Task: estimate the DFT-PBEsol result for a single Al adatom on Al(111) with Mn in a quarter of its top layer (remark: the added element's arrangement is assumed).
Answer: distance to the nearest Al atom (at the easiest hop's saddle) 2.61 Å, height above the clean surface's outermost atom (at the easiest hop's saddle) 2.03 Å, Bader charge (at the easiest hop's saddle) 0.11 e and magnitude of its Hirshfeld spin moment (at the easiest hop's saddle) 0.05 μB